Calculated properties

At the HSE06 level, the (010) surface of KAuSe (Cmcm) (16.3 Å film) shows a calculated smallest direct gap of 2.788 eV.
According to HSE06, Bi₂O₂Se (#15) has a calculated smallest direct gap of 2.165 eV.
According to HSE06, the (112̄0) face of InTeS₂ (#166) (3.8-Å-thick slab) (remark: doubtful) has a calculated smallest direct gap of 0.651 eV.
According to HISS, the (100) face of K₂CdGeSe₄ (#82) (11.3-Å-thick slab) has a calculated smallest direct gap of 2.902 eV.
At the HSE06+D3(BJ) level, a 2D sheet of YClBr₂ (#12) (layer number N = 1) shows a calculated smallest direct gap of 5.519 eV.
At the HSE06 level, BaTlSb (#186) shows a calculated smallest direct gap of 1.449 eV.
At the HSE06 level, the (110) surface of Tl5Br4I (I4/mmm) (6.6 Å film) shows a calculated smallest direct gap of 3.511 eV.
At the HSE06 level, the (001) face of BaMgO₂ (#62) (18.0-Å-thick slab) shows a calculated smallest direct gap of 4.344 eV.